Simulation summary

Q: What does BEEF-vdW (VASP) give for O/Pt(111) after exposure to 30 L of O2 at 400 K?
A: The adsorption energy of the last O atoms added is -0.955 eV and the integral adsorption energy per O atom is -0.951 eV.

Q: What does HSE06 + SOC give for the Sb-on-Ge defect in atomic layer 4 (site 6, next to 2 Ge and 2 Si atoms) of the Si0.5Ge0.5/amorphous Ti0.50(Si,Ge)0.50 junction, wide sample 6?
A: The E_seg relative to the bulk is -0.852 eV and the electron injection barrier shift is -0.508 eV.

Task: estimate the hybrid DFT (HSE06) result for the Si hop via Si0–Si2+–O at the (001) Si/SiO2 interface (model B, strain ε = +1.4%, entry 46, d_Si–Si = 2.34 Å, θ_Si–O–Si = 150°).
Answer: energy of formation relative to the atom in the silicon crystal 4.55 eV, energy change ΔE of the diffusion jump -0.860 eV and hopping barrier 0.361 eV

Q: What does PET-MAD (a learned potential, unrelaxed) give for In for Si in plane 3 (site 2, with 4 Si as neighbours) at a contact of amorphous Ti0.50Si0.50 on Si, sample 1?
A: The E_seg relative to the bulk is 0.0404 eV.

Task: estimate the PET-MAD (a learned potential) result for the B jump across Si(II)-O-Si(IV) bridge no. 29 (bond angle 171°) in model A of the SiO2/Si(001) interface.
Answer: energy change ΔE of the diffusion jump -0.200 eV and hopping barrier 1.17 eV

Task: estimate the PET-MAD (a learned potential) result for an oxygen adlayer on an Ir(111) slab strained by -1.3%.
Answer: adsorption energy of oxygen at a coverage of 1/4 ML -2.71 eV, differential O adsorption energy from 1/4 to 1/2 ML -2.32 eV, ΔE_ads(O, 1/2 → 1 ML) -0.961 eV and perpendicular O–substrate stretch at θ = 1/4 ML 503 cm⁻¹

Q: What does PET-MAD (a learned potential) give for O/Re(0001) after exposure to 300 L of O2 at 600 K?
A: The adsorption energy of the last O atoms added is -3.50 eV and the integral adsorption energy per O atom is -4.47 eV.

Task: estimate the PET-MAD (a learned potential) result for a Σ3(112) grain boundary in Mo with its tight atom taken out.
Answer: segregation energy normalized by the number of defects -2.64 eV and excess volume V_ex 0.0373 Å

Task: estimate the PET-MAD (a learned potential) result for Ge hopping along Si¹⁺-O-Si³⁺ at a Si(111)/SiO2 interface, model A (across 4: Si-O-Si 124°) at -5.0% strain.
Answer: energy of formation relative to the atom in the silicon crystal 1.64 eV and energy change ΔE of the diffusion jump 0.708 eV

Task: estimate the r2SCAN (VASP) result for O2 on the bare Ag(111) surface.
Answer: E_act (O2 diss.) 0.62 eV, dissociative ΔE_ads of O2 -0.921 eV and work function before O2 adsorption 4.50 eV

Q: What does PET-MAD (a learned potential) give for Pb hopping along Si⁰-Sn(for Si²⁺)-O at a rough Si(001)/SiO2 interface (entry 7: Si-Si 2.40 Å, Si-O-Si 132°) at +3.0% strain?
A: The energy of formation relative to the atom in the silicon crystal is 0.865 eV and the energy change ΔE of the diffusion jump is -1.41 eV.

Q: What does the mean of r2SCAN and BEEF-vdW give for oxygen chemisorbed on a one-atom-thick iron overlayer on the (111) face of nickel at +3 percent strain?
A: The adsorption energy of oxygen at a coverage of 1/4 ML is -3.36 eV, the perpendicular O–substrate stretch at θ = 1/4 ML is 504 cm⁻¹ and the energy change ΔE for reversing the order of the top two layers beneath an oxygen adlayer is 0.21 eV per atom.

Task: estimate the PET-MAD (a learned potential) result for Ga diffusion via the O-Y-O path around site 2 in SiO2/Si(110) interface model C at a strain of +4.2% (Y on a Si⁴⁺ site, Si-O-Si bond angles of 123° and 140°).
Answer: energy change ΔE of the diffusion jump 0.130 eV and hopping barrier 0.183 eV

Q: What does HSE06 (VASP) give for oxygen on Rh(111) at -0.5% strain?
A: The adsorption energy of oxygen at a coverage of 1/4 ML is -1.65 eV, the differential O adsorption energy from 1/4 to 1/2 ML is -1.39 eV, the ΔE_ads(O, 1/2 → 1 ML) is -0.647 eV and the work function at 1/4 ML relative to the clean surface is 1.08 eV.

Q: What does kinetic Monte Carlo on BEEF-vdW (VASP) give for O adsorbed on monolayer Pt on Ru(0001) after exposure to 10 L of O2 at 450 K?
A: The atomic oxygen coverage Θ is 0.00 ML.

Task: estimate the ωB97M-V (PySCF, def2-TZVPD, spin orbit: True) result for the CHI insertion step at the H3C–SiH3 bond.
Answer: E(TS) − E(separated reactants) for insertion 8.70 kJ/mol, product energy relative to separated reactants -368.34 kJ/mol and singlet-triplet energy gap ΔE_ST of the attacker 13.95 kJ/mol

Q: What does PET-MAD (a learned potential) give for oxygen on a monolayer of V on Ir on Os(0001) at -4% strain?
A: The adsorption energy of oxygen at a coverage of 1/4 ML is -6.29 eV, the differential O adsorption energy from 1/4 to 1/2 ML is -6.09 eV, the ΔE_ads(O, 1/2 → 1 ML) is -4.96 eV and the perpendicular O–substrate stretch at θ = 1/4 ML is 541 cm⁻¹.

Task: estimate the hybrid DFT (HSE06) result for O hopping along O-Si⁴⁺-O in amorphous SiO2, model C (around 38: Si-O-Si 127° and 138°).
Answer: energy change ΔE of the diffusion jump 0.344 eV and hopping barrier 1.36 eV

Q: What does PET-MAD (a learned potential, unrelaxed) give for As for Si in plane 2 (site 1, with 4 Si as neighbours) at a contact of amorphous Ti0.33Si0.67 on Si, sample 2?
A: The E_seg relative to the bulk is -0.293 eV.

Q: What does DFT (r2SCAN) give for Sn for Si in plane 2 (site 1, with 3 Ge and 1 Si as neighbours) at a contact of amorphous Ti0.50(Si,Ge)0.50 on Si0.5Ge0.5, wide sample 1?
A: The added volume ΔV from the dopant is 6.61 Å3, the post-dopant-removal residual energy is 0.0011 eV and the unrecovered volume change after removing the dopant (magnitude) is 0.10 Å3.

Q: What does hybrid DFT (HSE06) give for N hopping along Si⁰-Si¹⁺-O at a thick Si(001)/SiO2 interface, model F (entry 10: Si-Si 2.53 Å, Si-O-Si 133°) at +1.0% strain?
A: The energy of formation relative to the atom in the silicon crystal is -1.95 eV, the energy change ΔE of the diffusion jump is 4.06 eV and the hopping barrier is 4.95 eV.

Task: estimate the LDA (SIESTA, unrelaxed, basis: double-ζ polarised, transmission mesh ang: 130) result for a Σ = 5 (310) boundary in molybdenum containing carbon in interstitial void 1.
Answer: resistance-area product 1.171 fΩ m²

Task: estimate the HSE06 (CP2K, on a learned potential's structure) result for the Si(0)-Si(+3)-O diffusion step of Sb at the (001)-oriented Si/SiO2 interface (structural model A, entry no. 1, 2.39 Å Si-Si bond, 118° Si-O-Si angle).
Answer: energy change ΔE of the diffusion jump 0.709 eV and hopping barrier 1.39 eV

Q: What does the mean of r2SCAN and BEEF-vdW give for O2 on +8%-strained, adsorbate-free Ru(0001)?
A: The E_act (O2 diss.) is 0.00 eV and the dissociative ΔE_ads of O2 is -6.02 eV.